{"formula": "Zn2SeTe", "sg": "P-4m2", "experiment": "ZnSe0.5Te0.5 (alloy, F-43m): band gap 2.3 eV", "xc": "GLLB-SC", "computed band gap Eg [eV]": 1.8}
{"formula": "TiRh3", "sg": "Pm-3m", "case": "+5.4% shear strain between [110] and [001]", "xc": "LDA", "density of states within about 0.2 eV of the Fermi energy [states/eV per atom]": 0.918, "average vF [10⁵ m/s]": 4.073, "strain energy [meV per atom]": 24.61, "shear stress [GPa]": 10.75}